DFT results

Compound & System & Theory & Remark & Result \\
\hline
amorphous HfO2 surface with an OH density of 6.7 nm⁻² & reaction O-H* + Hf(NO3)4 → O-Hf(NO3)3* + HNO3 at a full inhibitor layer of butanethiol (bound by BuSH + OH* → C4H9S* + H2O; 3.3 per nm²), less one molecule per cell,, cell footprint 1.19 nm² & ωB97M-V//r2SCAN+rVV10 & not checked against measurements; a higher saddle may lie on the way; an unconfirmed saddle; one patch of a glass that a learned potential made & apparent barrier (transition state vs. separated reactants) -1.39 eV; activation energy E_a referenced to the adsorbed state 0.41 eV; ΔE_TS, inhibited minus uninhibited surface, each at its best site 0.26 eV \\
bare TiN(100) & reaction [CH2O3S]H* + RuO4 → [CH2O3S]ORuO2(OH)* at a full inhibitor layer of methanesulfonic acid (bound by MeSO3H → CH3SO3* + ½ H2; 5.6 per nm²), 1.78 nm² cell & r2SCAN+rVV10 & an unconfirmed saddle; its electronic state is in doubt & Bader partial charge on the reacting C atom in the transition-state structure -0.25 e; Bader partial charge on the reacting H atom in the transition-state structure 0.51 e \\